Relaxed structures from a DFT study of AlH3(N(CH3)3) adsorbed on Al/Rh-terminated RhAl(110) precovered with 11.9 F per nm²

They can include metastable forms and reference structures, such as a clean host or a free molecule. Learned potentials proposed many of the starting structures, and made any amorphous part.

A slab (Al33C3F12H12NRh32), relaxed in rev-vdW-DF2 with the first 32 atoms held:
93
Lattice="10.3569 0 0 -3.4523 9.7646 0 0 0 25" pbc="T T F"
Rh 0.863 1.221 6
Al 3.452 1.221 6
Rh 6.042 1.221 6
Al 8.631 1.221 6
Al 0 3.662 6
Rh 2.589 3.662 6
Al 5.178 3.662 6
Rh 7.768 3.662 6
Rh -0.863 6.103 6
Al 1.726 6.103 6
Rh 4.315 6.103 6
Al 6.905 6.103 6
Al -1.726 8.544 6
Rh 0.863 8.544 6
Al 3.452 8.544 6
Rh 6.042 8.544 6
Al 0 0 8.114
Rh 2.589 0 8.114
Al 5.178 0 8.114
Rh 7.768 0 8.114
Rh -0.863 2.441 8.114
Al 1.726 2.441 8.114
Rh 4.315 2.441 8.114
Al 6.905 2.441 8.114
Al -1.726 4.882 8.114
Rh 0.863 4.882 8.114
Al 3.452 4.882 8.114
Rh 6.042 4.882 8.114
Rh -2.589 7.324 8.114
Al 0 7.324 8.114
Rh 2.589 7.324 8.114
Al 5.179 7.324 8.114
Rh 0.875 1.204 10.158
Al 3.412 1.246 10.233
Rh 6.057 1.203 10.195
Al 8.658 1.232 10.204
Rh 7.775 3.633 10.208
Al -0.019 3.657 10.196
Rh 2.611 3.659 10.164
Al 5.182 3.669 10.21
Rh -0.837 6.135 10.241
Al 1.744 6.1 10.18
Rh 4.316 6.112 10.221
Al 6.937 6.106 10.198
Al 3.447 8.527 10.218
Rh 0.838 8.55 10.212
Rh 6.006 8.56 10.174
Al -1.766 8.534 10.287
Rh 4.309 2.515 12.134
Rh 1.005 4.729 12.087
Rh 6.165 4.843 12.098
Rh 2.485 0.063 12.181
Rh -0.587 2.309 12.156
Rh 7.517 7.346 12.204
Rh 4.388 9.758 12.232
Al 5.106 0.027 12.273
Rh 2.592 7.267 12.254
Al 7.094 2.443 12.607
Al -0.021 7.155 12.562
Al 3.45 4.887 12.766
Al 5.092 7.289 12.928
Al 6.871 9.712 12.877
H 7.673 0.507 13.805
Al 1.487 2.928 13.778
F 4.84 5.584 13.842
H 5.148 0.035 13.947
F 5.902 2.399 13.918
H 2.196 7.23 13.884
F -0.371 8.252 13.882
F 8.325 3.154 13.963
F 7.777 5.611 13.985
F -0.112 5.74 13.969
F 2.324 1.53 14.275
Al 3.127 8.81 14.256
F 2.791 4.117 14.366
F -3.44 9.73 14.578
Al -1.313 4.625 14.718
F 4.655 7.883 14.691
F 0.235 3.47 14.948
H 4.806 0.983 15.903
H 0.61 9.129 16.004
H 7.158 1.277 16.186
N 2.734 9.151 16.194
C 4.847 0.013 16.413
F -1.565 4.774 16.355
H 4.79 9.649 16.503
H 2.015 7.183 16.562
C 7.25 0.311 16.7
H 3.775 7.401 16.821
C 2.789 7.862 16.946
H 4.694 0.152 17.495
H 7.114 0.463 17.782
H 2.602 8.056 18.013

A slab (Al33C3F12H12NRh32), relaxed in rev-vdW-DF2 with the first 32 atoms held:
93
Lattice="10.3569 0 0 -3.4523 9.7646 0 0 0 25" pbc="T T F"
Rh 0.863 1.221 6
Al 3.452 1.221 6
Rh 6.042 1.221 6
Al 8.631 1.221 6
Al 0 3.662 6
Rh 2.589 3.662 6
Al 5.178 3.662 6
Rh 7.768 3.662 6
Rh -0.863 6.103 6
Al 1.726 6.103 6
Rh 4.315 6.103 6
Al 6.905 6.103 6
Al -1.726 8.544 6
Rh 0.863 8.544 6
Al 3.452 8.544 6
Rh 6.042 8.544 6
Al 0 0 8.114
Rh 2.589 0 8.114
Al 5.178 0 8.114
Rh 7.768 0 8.114
Rh -0.863 2.441 8.114
Al 1.726 2.441 8.114
Rh 4.315 2.441 8.114
Al 6.905 2.441 8.114
Al -1.726 4.882 8.114
Rh 0.863 4.882 8.114
Al 3.452 4.882 8.114
Rh 6.042 4.882 8.114
Rh -2.589 7.324 8.114
Al 0 7.324 8.114
Rh 2.589 7.324 8.114
Al 5.179 7.324 8.114
Rh 0.888 1.21 10.185
Al 3.446 1.206 10.236
Rh 6.006 1.25 10.165
Al 8.646 1.203 10.203
Rh 7.78 3.637 10.194
Al -0.032 3.688 10.239
Rh 2.606 3.662 10.215
Al 5.204 3.714 10.205
Rh -0.854 6.114 10.188
Al 1.705 6.108 10.224
Rh 4.289 6.113 10.232
Al 6.929 6.081 10.184
Rh 6.022 8.533 10.209
Rh 0.817 8.578 10.156
Al 3.424 8.556 10.219
Al -1.762 8.534 10.251
Rh 7.605 0.134 12.141
Rh 9.499 2.371 12.131
Rh 2.375 7.462 12.139
Rh 4.406 2.487 12.24
Rh 0.846 4.922 12.169
Rh 6.067 4.97 12.155
Rh 7.665 7.339 12.171
Al 1.743 2.37 12.338
Rh -0.771 9.61 12.33
Al 6.92 2.535 12.535
Al 5.118 7.454 12.499
Al 3.501 4.94 12.614
Al 5.201 0.053 12.681
Al -0.064 7.234 13.16
F 4.135 6.422 13.682
H 4.394 2.933 13.841
Al -3.179 9.163 13.822
F -0.205 1.071 13.857
F -0.706 4.04 13.858
F 5.382 8.638 13.93
H 1.853 2.325 14.027
F 2.4 4.657 13.953
F -1.474 6.361 14.038
H -1.065 9.62 13.967
F 7.438 2.973 14.235
Al 3.361 1.424 14.282
F 6.651 5.3 14.353
F 4.92 0.425 14.525
F 0.839 7.413 14.595
Al 8.235 4.666 14.677
F -2.723 8.803 15.408
H 1.828 3.392 16.059
N 3.169 1.742 16.241
H 4.246 3.583 16.18
H 1.039 1.8 16.277
F 8.507 4.596 16.315
H 5.262 2.123 16.417
C 1.884 2.43 16.582
C 4.311 2.605 16.677
H -1.069 9.571 16.661
H 0.718 9.688 16.737
C 3.229 0.433 16.971
H 1.848 2.593 17.67
H 4.259 2.749 17.767
H 3.17 0.631 18.053

A slab (Al33C3F12H12NRh32), relaxed in rev-vdW-DF2 with the first 32 atoms held:
93
Lattice="10.3569 0 0 -3.4523 9.7646 0 0 0 25" pbc="T T F"
Rh 0.863 1.221 6
Al 3.452 1.221 6
Rh 6.042 1.221 6
Al 8.631 1.221 6
Al 0 3.662 6
Rh 2.589 3.662 6
Al 5.178 3.662 6
Rh 7.768 3.662 6
Rh -0.863 6.103 6
Al 1.726 6.103 6
Rh 4.315 6.103 6
Al 6.905 6.103 6
Al -1.726 8.544 6
Rh 0.863 8.544 6
Al 3.452 8.544 6
Rh 6.042 8.544 6
Al 0 0 8.114
Rh 2.589 0 8.114
Al 5.178 0 8.114
Rh 7.768 0 8.114
Rh -0.863 2.441 8.114
Al 1.726 2.441 8.114
Rh 4.315 2.441 8.114
Al 6.905 2.441 8.114
Al -1.726 4.882 8.114
Rh 0.863 4.882 8.114
Al 3.452 4.882 8.114
Rh 6.042 4.882 8.114
Rh -2.589 7.324 8.114
Al 0 7.324 8.114
Rh 2.589 7.324 8.114
Al 5.179 7.324 8.114
Rh 0.888 1.21 10.185
Al 3.446 1.206 10.235
Rh 6.005 1.25 10.165
Al 8.646 1.202 10.203
Rh 7.78 3.637 10.194
Al -0.032 3.688 10.239
Rh 2.606 3.661 10.215
Al 5.203 3.714 10.206
Rh -0.853 6.114 10.189
Al 1.705 6.108 10.224
Rh 4.288 6.112 10.232
Al 6.928 6.08 10.184
Rh 6.021 8.533 10.209
Rh 0.817 8.578 10.155
Al 3.424 8.555 10.22
Al -1.762 8.533 10.25
Rh 7.604 0.135 12.141
Rh 9.498 2.371 12.131
Rh 2.376 7.461 12.139
Rh 4.404 2.485 12.241
Rh 0.846 4.92 12.169
Rh 6.066 4.97 12.155
Rh 7.665 7.339 12.17
Al 1.742 2.369 12.337
Rh -0.772 9.61 12.328
Al 6.918 2.535 12.536
Al 5.117 7.453 12.5
Al 3.499 4.938 12.618
Al 5.201 0.052 12.68
Al -0.068 7.231 13.151
F 4.135 6.42 13.684
H 4.386 2.928 13.843
Al -3.181 9.163 13.82
F -0.209 1.071 13.855
F -0.708 4.04 13.86
F 5.382 8.635 13.933
H 1.851 2.324 14.025
F 2.401 4.654 13.959
F -1.474 6.361 14.039
H -1.063 9.611 13.963
F 7.436 2.974 14.237
Al 3.356 1.418 14.282
F 6.649 5.303 14.352
F 4.921 0.427 14.524
F 0.844 7.412 14.582
Al 8.233 4.667 14.678
F -2.718 8.808 15.405
H 1.711 3.286 16.07
N 3.138 1.707 16.242
H 4.111 3.604 16.195
H 1.01 1.648 16.26
F 8.505 4.6 16.316
H 5.205 2.201 16.43
C 1.814 2.32 16.581
C 4.228 2.63 16.687
H -0.995 9.494 16.651
H 0.782 9.709 16.735
C 3.266 0.4 16.967
H 1.761 2.467 17.671
H 4.163 2.765 17.778
H 3.191 0.59 18.049

A slab (Al33C3F12H12NRh32), relaxed in rev-vdW-DF2 with the first 32 atoms held:
93
Lattice="10.3569 0 0 -3.4523 9.7646 0 0 0 25" pbc="T T F"
Rh 0.863 1.221 6
Al 3.452 1.221 6
Rh 6.042 1.221 6
Al 8.631 1.221 6
Al 0 3.662 6
Rh 2.589 3.662 6
Al 5.178 3.662 6
Rh 7.768 3.662 6
Rh -0.863 6.103 6
Al 1.726 6.103 6
Rh 4.315 6.103 6
Al 6.905 6.103 6
Al -1.726 8.544 6
Rh 0.863 8.544 6
Al 3.452 8.544 6
Rh 6.042 8.544 6
Al 0 0 8.114
Rh 2.589 0 8.114
Al 5.178 0 8.114
Rh 7.768 0 8.114
Rh -0.863 2.441 8.114
Al 1.726 2.441 8.114
Rh 4.315 2.441 8.114
Al 6.905 2.441 8.114
Al -1.726 4.882 8.114
Rh 0.863 4.882 8.114
Al 3.452 4.882 8.114
Rh 6.042 4.882 8.114
Rh -2.589 7.324 8.114
Al 0 7.324 8.114
Rh 2.589 7.324 8.114
Al 5.179 7.324 8.114
Rh 0.875 1.204 10.158
Al 3.413 1.246 10.233
Rh 6.058 1.203 10.195
Al 8.658 1.232 10.204
Rh 7.775 3.633 10.207
Al -0.019 3.657 10.196
Rh 2.611 3.659 10.165
Al 5.182 3.669 10.209
Rh -0.837 6.135 10.241
Al 1.744 6.1 10.18
Rh 4.316 6.112 10.22
Al 6.937 6.106 10.198
Al 3.448 8.527 10.218
Rh 0.837 8.55 10.212
Rh 6.006 8.56 10.174
Al -1.766 8.534 10.288
Rh 4.311 2.514 12.133
Rh 1.004 4.731 12.087
Rh 6.164 4.843 12.097
Rh 2.487 0.062 12.182
Rh -0.588 2.309 12.157
Rh 7.516 7.344 12.206
Rh 4.388 9.759 12.235
Al 5.108 0.027 12.272
Rh 2.594 7.267 12.252
Al 7.094 2.444 12.607
Al -0.022 7.159 12.564
Al 3.45 4.886 12.764
Al 5.091 7.287 12.932
Al 6.872 9.712 12.876
H 7.676 0.507 13.81
Al 1.485 2.927 13.776
F 4.84 5.582 13.842
H 5.146 0.033 13.946
F 5.901 2.401 13.916
H 2.194 7.232 13.88
F -0.364 8.254 13.887
F 8.324 3.157 13.964
F 7.777 5.615 13.988
F -0.112 5.741 13.968
F 2.32 1.527 14.27
Al 3.126 8.812 14.256
F 2.792 4.112 14.363
F 6.918 9.724 14.577
Al -1.312 4.627 14.719
F 4.649 7.876 14.695
F 0.235 3.471 14.947
H 4.946 1.091 15.914
H 0.614 9.304 15.979
N 2.732 9.146 16.195
H 7.321 1.178 16.257
C 4.898 0.113 16.408
F -1.56 4.778 16.356
H 1.831 7.243 16.496
H 4.812 9.453 16.572
C 7.309 0.197 16.751
H 3.603 7.289 16.771
C 2.662 7.834 16.905
H 4.742 0.248 17.49
H 7.154 0.338 17.832
H 2.485 8.01 17.978

A slab (Al33C3F12H12NRh32), relaxed in rev-vdW-DF2 with the first 32 atoms held:
93
Lattice="10.3569 0 0 -3.4523 9.7646 0 0 0 25" pbc="T T F"
Rh 0.863 1.221 6
Al 3.452 1.221 6
Rh 6.042 1.221 6
Al 8.631 1.221 6
Al 0 3.662 6
Rh 2.589 3.662 6
Al 5.178 3.662 6
Rh 7.768 3.662 6
Rh -0.863 6.103 6
Al 1.726 6.103 6
Rh 4.315 6.103 6
Al 6.905 6.103 6
Al -1.726 8.544 6
Rh 0.863 8.544 6
Al 3.452 8.544 6
Rh 6.042 8.544 6
Al 0 0 8.114
Rh 2.589 0 8.114
Al 5.178 0 8.114
Rh 7.768 0 8.114
Rh -0.863 2.441 8.114
Al 1.726 2.441 8.114
Rh 4.315 2.441 8.114
Al 6.905 2.441 8.114
Al -1.726 4.882 8.114
Rh 0.863 4.882 8.114
Al 3.452 4.882 8.114
Rh 6.042 4.882 8.114
Rh -2.589 7.324 8.114
Al 0 7.324 8.114
Rh 2.589 7.324 8.114
Al 5.179 7.324 8.114
Rh 0.845 1.22 10.2
Rh 6.046 1.219 10.199
Al 8.655 1.236 10.227
Al 3.415 1.256 10.245
Rh 7.741 3.647 10.197
Al -0.025 3.654 10.208
Rh 2.584 3.682 10.189
Rh -0.831 6.1 10.188
Al 1.71 6.075 10.221
Rh 4.282 6.133 10.176
Al 6.909 6.077 10.196
Al -1.732 8.55 10.175
Rh 0.888 8.536 10.199
Al 3.466 8.546 10.215
Rh 6.029 8.551 10.209
Al 5.164 3.7 10.256
Rh 2.53 0.004 12.15
Rh -2.493 7.261 12.055
Rh -0.847 2.475 12.175
Rh 4.256 2.473 12.183
Rh 0.881 4.76 12.155
Rh 5.951 5.074 12.17
Al 5.133 0.048 12.333
Rh 2.61 7.27 12.251
Rh 4.368 9.753 12.258
Al 6.935 2.441 12.392
Al 0.058 7.193 12.571
Al 0.009 0.056 12.711
Al 3.464 4.909 12.673
Al 5.221 7.402 12.877
H 2.115 7.22 13.845
F 6.739 8.258 13.785
H 7.805 0.353 13.89
Al 2.098 1.779 13.89
F 1.395 3.368 13.881
F -0.318 8.306 13.898
H 5.194 0.008 14.031
F 6.302 2.681 13.972
F -0.454 5.788 13.993
F 7.219 5.394 14.232
F 0.499 0.933 14.293
F 8.977 3.25 14.335
F 3.693 4.684 14.344
Al 3.165 8.732 14.296
F 4.539 7.55 14.638
Al -1.659 4.842 14.861
F 3.027 1.505 15.263
H 5.303 1.193 15.878
H 0.705 8.844 15.975
H 7.067 1.289 16.177
N 2.806 9.08 16.237
H 1.584 7.342 16.427
C 6.133 0.791 16.469
F -1.465 5.074 16.49
C 1.508 8.426 16.594
H 4.841 9.01 16.858
H 3.964 7.46 16.996
C 3.883 8.545 17.122
H 5.94 0.964 17.539
H 1.29 8.614 17.657
H 3.634 8.784 18.167

A slab (Al32F12Rh32), relaxed in rev-vdW-DF2 with the first 32 atoms held:
76
Lattice="10.3569 0 0 -3.4523 9.7646 0 0 0 25" pbc="T T F"
Rh 0.863 1.221 6
Al 3.452 1.221 6
Rh 6.042 1.221 6
Al 8.631 1.221 6
Al 0 3.662 6
Rh 2.589 3.662 6
Al 5.178 3.662 6
Rh 7.768 3.662 6
Rh -0.863 6.103 6
Al 1.726 6.103 6
Rh 4.315 6.103 6
Al 6.905 6.103 6
Al -1.726 8.544 6
Rh 0.863 8.544 6
Al 3.452 8.544 6
Rh 6.042 8.544 6
Al 0 0 8.114
Rh 2.589 0 8.114
Al 5.178 0 8.114
Rh 7.768 0 8.114
Rh -0.863 2.441 8.114
Al 1.726 2.441 8.114
Rh 4.315 2.441 8.114
Al 6.905 2.441 8.114
Al -1.726 4.882 8.114
Rh 0.863 4.882 8.114
Al 3.452 4.882 8.114
Rh 6.042 4.882 8.114
Rh -2.589 7.324 8.114
Al 0 7.324 8.114
Rh 2.589 7.324 8.114
Al 5.179 7.324 8.114
Rh 0.842 1.229 10.178
Al 3.449 1.223 10.189
Rh 6.007 1.241 10.202
Al 8.635 1.211 10.189
Al -0.032 3.7 10.227
Rh 2.58 3.672 10.17
Al 5.177 3.677 10.25
Rh 7.752 3.651 10.175
Rh -0.831 6.114 10.201
Al 1.727 6.096 10.225
Rh 4.312 6.108 10.208
Al 6.939 6.082 10.181
Al -1.756 8.536 10.223
Rh 0.868 8.547 10.194
Rh 6.023 8.534 10.179
Al 3.449 8.566 10.209
Rh 7.642 0.165 12.133
Rh 9.378 2.467 12.101
Rh 6.037 4.961 12.149
Rh 2.534 7.385 12.139
Rh -0.906 9.756 12.137
Rh 4.133 2.52 12.17
Rh 0.944 4.84 12.175
Rh 7.7 7.343 12.153
Al 1.609 2.306 12.433
Al 5.226 7.603 12.533
Al 5.141 0.057 12.569
Al 3.548 4.97 12.73
Al 6.778 2.545 12.797
Al -0.082 7.256 12.761
F 4.311 6.599 13.745
Al -2.9 9.383 13.74
F 5.563 1.394 13.848
F 0.485 1.46 13.836
F 0.772 8.705 13.792
F -0.588 4.032 13.872
F 5.66 9.013 13.87
F 2.596 4.615 14.124
F 7.273 5.869 14.062
F 7.396 3.368 14.273
F -0.641 6.462 14.287
Al 8.582 4.954 14.731
F -2.272 8.934 15.213
F 8.634 4.839 16.369
